thermal ALD of Mo on Mo(111) using MoF6 and N2H4, doses: 10 Pa for 2 s then 100 Pa for 10 s, with 5 s purges by a mean-field microkinetic model on RPBE//rev-vdW-DF2 (worse than guessing on published processes) (remark: this model missed its lab check; saturation is unsure, as dense layers rebuild the surface; no growth of Mo, with solid MoF3 favoured; that may be false, as this functional puts deposition too far uphill) → net areal density of Mo atoms added per cycle at 100 °C 0.00 atoms/nm²